{"compound": "A15 niobium-germanium", "space_group": "#223", "system": "substitutional Re on the Nb site, 1/24 substitution", "method": "optB88-vdW", "density of states within about 0.4 eV of the Fermi level [states/eV per atom]": 1.025}
{"compound": "PbTe₃", "space_group": "#129", "system": "substitutional P on the Te site (next to 6 Te), 1/24 substitution", "method": "GGA-PBEsol", "remark": "doubtful", "density of states within about 0.4 eV of the Fermi level [states/eV per atom]": 0.443}